First-principles data

optB88-vdW//rev-vdW-DF2 run on the reaction Ti(N(CH3)2)4* + H* → Ti(N(CH3)2)3* + HN(CH3)2* on Si-terminated C49-TiSi2(021) (axes a < c < b) (remark: the same calculation in rev-vdW-DF2 missed its lab check; the saddle is only one stage's, and another may be higher; DFT didn't follow the whole path) finished: reaction barrier referenced to the separately adsorbed reactants = 0.89 eV
r2SCAN+rVV10 run on hydroxylated monoclinic ZrO2(-111), with 2.3 terminal OH, 2.3 bridging OH and 2.3 H2O per nm², reaction O-H* + GaMe3 → O-GaMe2* + CH4 (first ligand exchange), 1.33 nm² cell finished: Ga–O distance for the bond formed in the reaction, in the product = 1.93 Å
r2SCAN+rVV10 run on Si(100)-(2×1), with one H on each dimer atom, etch step (*Si)2(*SiH)SiH + Br2(g) → (*Si)(*SiH)SiHBr + *SiBr (Br2 breaking the Si-Si back bond), 1.18 nm² cell finished: length of the new Si-Br bond in the product (shorter of two) = 2.25 Å, length of the new Si-Br bond in the product (longer of two) = 2.29 Å
PBE0-D3(BJ)//ωB97X-D3(BJ) run on the gas-phase dissociation SeH(NCO) → Se(NCO) + H (remark: not checked against measurements) finished: bond cleavage energy at 0 K = 2.90 eV
HSE06 ΔSCF on r2SCAN+rVV10 geometries run on a-SiO2 (4.1 Si-CH3/nm²), surface O atom (bonded to 2 Si, and to Zr of the adsorbate; 1.5 Å below the adsorbate-free surface's top heavy atom; one of 2 alike) beside intact adsorbed ZrCl4, coverage 0.69 per nm² (remark: its lab check passed, but had no case like this; one small patch, and a learned potential made the glass; at best metastable, as a reacted form is lower) finished: BE(O 1s) relative to E_vac of the surface prior to adsorption (single-line experimental calibration) = 537.76 eV, O 1s binding energy shift relative to the substrate peak = 0.49 eV
one-shot HSE06 on r2SCAN+rVV10 orbitals and geometries run on isolated slab with 2 metal-atom layers built from bulk non-polar Pbcn Hf0.5Zr0.5O2 in the (100) orientation, indexed on a 4.9 × 5.7 × 5.2 Å cell, Hf and Zr in alternate planes, bare (remark: not checked against measurements; the film left that phase as it relaxed, and what it became depends on the search; the k-mesh can miss a band edge) finished: ionisation energy (mean of both faces) = 7.41 eV, χ (mean of both faces) = 1.65 eV, theoretical band gap (counting any surface states) = 5.76 eV
HSE06 (partly with r2SCAN force constants) + T-matrix and Boltzmann transport run on C (Fd-3m), substitutional oxygen atom, neutral, 2 unpaired electrons, 1e20 defects/cm³ (remark: the same calculation in r2SCAN missed its lab check; leaves out scattering by the defect's spin or reorientation; from a small supercell, whose images affect the defect strongly) finished: relative reduction in κ_ph (300 K) = 66 %, extra thermal resistivity at room temperature = 0.74 m K/kW
r2SCAN + Boltzmann transport with a constant mean free path run on C15 LaOs2 (Fd-3m), r2SCAN structure (remark: not checked against measurements) finished: three-axis-averaged transverse orbital Δρ/ρ(0) at Bℓ = 100 T nm (ℓ the mean free path) = 1.7 %, three-axis-averaged transverse orbital Δρ/ρ(0) at Bℓ = 1000 T nm (ℓ the mean free path) = 31 %, orbital Δρ_∥/ρ_0 averaged over three axes at Bℓ = 100 T·nm = 1.2 %, orbital Δρ_∥/ρ_0 averaged over three axes at Bℓ = 1000 T·nm = 27 %
DFT-r2SCAN run on Sr-Sn co-doped wurtzite AlN with 12.5% Sr and 12.5% Sn on the cation sites, stress-free, one quasi-random Al36Sr6Sn6N48 cell, single domain (remark: the same calculation in r2SCAN+rVV10 missed its lab check) finished: d33 = 5.3 pm/V, d31 = -2.5 pm/V, d15 = -4.3 pm/V, d33,f with in-plane substrate clamping, along c = 3.66 pm/V
r2SCAN on r2SCAN+rVV10 geometries run on Si2N2O (amorphous), reaction Si-O + NH3 → Si-NH2 + H-O of one molecule with one Si-O bond, at one 1.63 Å bond picked for a low transition state, with the attacked Si bonded to 3 O and 1 N, and the leaving O to 2 Si at an angle of 120° to the bond (remark: barely checked against measurements; a learned potential made the glass; probably about 0.2 eV too low, to judge by coupled cluster on molecules; the attacked bond doesn't fully break) finished: E(TS) − E(free molecule) − E(empty glass) = 0.57 eV, transition-state energy above the molecule's lowest state beside the bond = 1.28 eV
B2GP-PLYP-D3(BJ)//ωB97X-D3(BJ) run on gas-phase dissociation ZnH(OiPr) → ZnH + OiPr (remark: not checked against measurements) finished: bond cleavage energy at 0 K = 3.86 eV
r2SCAN+rVV10 run on Ti(OiPr)4 adsorbed on amorphous InGaZnO4 with 6.9 OH per nm², coverage 0.43 per nm², intact (remark: partly dissociated, with a bond stretched by over 18%; one small patch, and a learned potential made the glass; the surface is metastable, as it has a lower form; a bond of the surface opens) finished: E_def(surface) = 2.11 eV, E(adsorbate in adsorbed geometry) − E(relaxed free adsorbate) = 2.46 eV, adsorbate-slab interaction energy, excluding deformation energies = -7.26 eV, nonlocal dispersion contribution to the adsorption energy = -0.86 eV
RPBE//rev-vdW-DF2 run on dissociation of adsorbed CO2 into adsorbed CO and O on Ru(10-11) (remark: the reactant is unbound in this method, so this means little) finished: reaction barrier measured from the adsorbed reactant = 0.11 eV
HSE06 on r2SCAN geometries run on amorphous oxide with a metal composition of In:Ga:Zn = 2:1:2, 28 Zn atoms, defect-free, quenched sample 3 (remark: such values missed their lab check; a learned potential made the glass) finished: mean abs(C_Q) of Zn-67 over all sites = 20.0 MHz, mean zinc-67 quadrupolar coupling magnitude C_Q for the 19 atoms with 4 oxygen nearest neighbours = 20.9 MHz, mean zinc-67 quadrupolar coupling magnitude C_Q for the 8 atoms with 5 oxygen nearest neighbours = 18.7 MHz
G0W0 from r2SCAN + r2SCAN relaxation energies run on alpha-Si3N4, interstitial zinc atom (remark: a lower state may be missing; the guest may have taken a host atom's site; an unsure finite-size correction; the host's gap may be too narrow; not converged with the cell's size; not checked against measurements) finished: (0/3−) defect level above the top of the valence band = 5.94 eV
optB88-vdW//rev-vdW-DF2 run on reaction Mo(acac)* → Mo* + acac* on Mo(321), acac: acetylacetonate (remark: this method puts whole depositions too far uphill) finished: Δ_rE for separately adsorbed species = -0.02 eV
RPBE//r2SCAN+rVV10 run on GaN(0001) surface with hydrogen adatoms, reaction CH3(g) + H* → CH4(g) (abstraction by a radical) at a surface Ga atom, H on three top atoms in four, 1.05 nm² cell (remark: r2SCAN+rVV10 missed its lab check on barriers) finished: activation barrier relative to the adsorbed state = 0.72 eV, E_TS relative to separated reactants = 0.36 eV, backward barrier from the adsorbed products = 1.50 eV
r2SCAN-D4//ωB97X-D3(BJ) run on reactant complex of the gas-phase reaction HfCp2Cl2 + Si(OH)(CH3)(OSiH3)2 → Hf(OSi(CH3)(OSiH3)2)CpCl2 + CpH, singlet; second reactant: a molecular model of a silanol beside a methyl; surface modeled: a low-k organosilicate (remark: not checked against measurements) finished: relative enthalpy at 298 K (vs. separated reactants) = -37.1 kJ/mol
r2SCAN+rVV10 run on bare TiN(100) surface, reaction [C2H5O]* + MoOCl4 → Cl* + [C2H5O]MoOCl3 at a full inhibitor layer of ethanol (bound by EtOH → C2H5O* + ½ H2; 6.7 per nm²), less one molecule per cell,, 1.78 nm² cell (remark: not checked against measurements) finished: ΔE_rxn (separated reactants → separated products) = -0.19 eV
PBE0-D3(BJ)//ωB97X-D3(BJ) run on gas-phase ion-pair formation e⁻ + NiF(dmamp) → Ni(dmamp)⁺ + F⁻ + e⁻, dmamp: 1-dimethylamino-2-methyl-2-propoxo (remark: not checked against measurements) finished: E_th (thermochemical, 0 K) = 8.26 eV
transition-state theory on optB88-vdW//r2SCAN+rVV10 run on amorphous Al2O3 with 7.2 OH per nm², reaction SiPh(OMe)3 → SiPh(OMe)2* + OMe* (SiPh(OMe)3 = trimethoxy(phenyl)silane), 2.22 nm² cell, gas at 10 Pa (remark: r2SCAN+rVV10 missed its lab check on sticking probabilities; a product has no bond to the surface, and might desorb; one patch of a glass that a learned potential made; the product can fall back, so it assumes a further step that takes 1 s; the slab has a lower form; with estimated vibrations) finished: base-10 logarithm of the per-site net rate in s⁻¹ at 150 °C, assuming no competing reactions = -5.6, base-10 logarithm of the per-site net rate in s⁻¹ at 250 °C, assuming no competing reactions = -5.0, base-10 logarithm of the per-site net rate in s⁻¹ at 350 °C, assuming no competing reactions = -6.8, base-10 logarithm of the per-site net rate in s⁻¹ at 450 °C, assuming no competing reactions = -8.2
rev-vdW-DF2 run on H2 on the bare rhodium (111) surface, coverage 1.01 per nm², intact (remark: the same calculation in r2SCAN+rVV10 missed its lab check; partly dissociated, with a bond stretched by over 18%; at best metastable, as a reacted form is lower in r2SCAN+rVV10) finished: binding energy to the surface (negative if bound) = -0.47 eV
DFT-HSE06 run on N_O accompanied by added H near the interface of an a-SiO2 layer on a-InGaZnO4 (model #2), 1.5 Å into the amorphous InGaZnO4 from interface 1 (remark: one site in one model; the passivant doesn't stay bonded at the defect; a nearby site is lower; a lower state of another sort isn't counted; includes a wider rearrangement of the stack; an unsure charge correction; its depth differs with its charge; not checked against measurements) finished: energy to release H to an interstitial site 5.0 Å into amorphous InGaZnO4, Fermi level at mid-gap of amorphous InGaZnO4 = 0.73 eV
ωB97X-D3(BJ) run on gaseous SiCl(NH2)⁺, doublet, cation of: amidochlorosilicon finished: Hirshfeld charge of the silicon atom = 0.72 e, Hirshfeld charge of the chlorine atom = 0.12 e, Hirshfeld charge of the amido ligand = 0.16 e, unpaired spin population on silicon from Hirshfeld analysis = 0.76, unpaired spin population on chlorine from Hirshfeld analysis = 0.15, Hirshfeld spin population of the amido group = 0.09
ωB97X-D3(BJ) run on gaseous Si(nPr), name: propylsilicon finished: Si(center)–C(ligand) distance = 1.889 Å
scalar-relativistic r2SCAN run on an isolated pair of neutral La and Tl atoms, lowest electronic state found finished: gap from the lowest to the next electron configuration found with the atoms 2.2 Å apart = 0.01 eV, gap from the lowest to the next electron configuration found with the atoms 2.4 Å apart = 0.07 eV, gap from the lowest to the next electron configuration found with the atoms 2.6 Å apart = 0.16 eV, gap from the lowest to the next electron configuration found with the atoms 2.8 Å apart = 0.15 eV
ωB97X-D3(BJ) run on reactant complex (RC) for the ligand-exchange reaction RuF5 + Si2H6 → RuHF4 + SiH3SiH2F in the gas phase, quartet finished: Si–F distance (bond formed in the reaction) = 2.85 Å, Si-F Mayer bond order (bond formed by the reaction) = 0.03
r2SCAN+rVV10//rev-vdW-DF2 run on CH3CCH* on Co(0001) (remark: the same calculation in rev-vdW-DF2 missed its lab check on binding energies) finished: Gibbs adsorption energy within the harmonic approximation at 200 °C and 10 Pa = -1.71 eV, Gibbs adsorption energy within the harmonic approximation at 300 °C and 10 Pa = -1.45 eV, Gibbs adsorption energy within the harmonic approximation at 400 °C and 10 Pa = -1.18 eV
harmonic transition-state theory on rev-vdW-DF2 run on surface step MoI4* + SiH3* → MoI3* + SiH3I* on the silicon-terminated (110) face of Mo3Si (remark: this method missed its lab check on barriers; only an estimate, as no saddle converged) finished: log₁₀(k_−1/s⁻¹), reverse step, per site with θ = 1 for each reacting adsorbate, T = 300 °C = -2.3
PBE0-D3(BJ)//ωB97X-D3(BJ) run on dissociative electron ionisation of an isolated InCl2(NC4H8) molecule into InCl2⁺, neutral NC4H8 and 2 outgoing electrons, ligand: pyrrolidino (remark: not checked against measurements) finished: E_th (thermochemical, 0 K) = 10.29 eV
PBE0-D3(BJ)//ωB97X-D3(BJ) run on gas-phase oxidative-addition reaction [Ir(acac)(CO)2] + HCl → [IrH(acac)Cl(CO)2], acac: acetylacetonate (remark: the same calculation in ωB97M-V missed its lab check on activation energies) finished: enthalpy barrier at 298 K with respect to the free reactants on the singlet potential energy surface = 69.3 kJ/mol
r2SCAN+rVV10 run on bare RuAl(110) surface, surface Ru atom (bonded to 6 Al and 4 Ru, and to O of the adsorbate; level with the adsorbate-free surface's top heavy atom) beside intact adsorbed Ti(OMe)4, coverage 1.00 per nm² finished: distance from Ru to its nearest bonded Al neighbour = 2.55 Å, max. Ru-Al bond distance = 2.64 Å, d_min(Ru–Ru) = 2.97 Å, longest Ru-Ru bond distance = 3.10 Å, bond length between surface Ru and adsorbate O = 2.11 Å